Computed values

adsorbed CH3CO2H on the bare (100) facet of TiC, coverage 0.82 per nm², intact by vdW-DF2 => shortest bond length between an O atom of the adsorbate and an Ti atom of the surface 2.27 Å